Simulation summary

Crystal, Case, Theory, Remark, "Reaction energy of filling the O vacancy (negative if favourable) (from ½Cl2, charge 0 when empty and +1 when filled, Fermi level at the conduction band minimum) [eV]", "Reaction energy of filling the O vacancy (negative if favourable) (from ½Cl2, charge +2 when empty and +1 when filled, Fermi level at the conduction band minimum) [eV]"
Cl on O's site in amorphous InGaZnO4 of low density (5.53 g/cm³), "at an O site originally bonded to Ga at 1.81 Å, Ga at 1.90 Å, In at 2.14 Å", DD-PBE0, a learned potential made the glass; not checked against measurements; one site in one model, -1.37, -1.93